DFT results

r2SCAN+U+rVV10 predicts that VMnCl₆ (space group P1) has a magnetic moment at the Mn site of 3.87 Bohr magnetons and a magnetic moment at the V site of 1.67 Bohr magnetons.

DFT (r2SCAN) gives Mg₃Ca₄Sr₂Ba₃Si₆O₂₄ (space group P3) a ΔEf of -3.26 eV per atom.

DFT (r2SCAN) predicts that ZnPtTa (space group P-62m) has a maximum ρλ over the transport axes of 45.8 ×10⁻¹⁶ Ω m².

DFT (r2SCAN) gives Ta₆CN₂ (space group P-31m) a bare Drude plasma energy of 3.99 eV, a lowest bare plasma energy over all polarisations of 3.57 eV, a ħω of the lowest plasmon of 22.89 eV, an absorptance averaged over the solar spectrum in the opaque limit of 46 %, a fraction of daylight transmitted by a 10-nm-thick film of 20 % and a width of the photon-energy range with hyperbolic dispersion of 0.00 eV.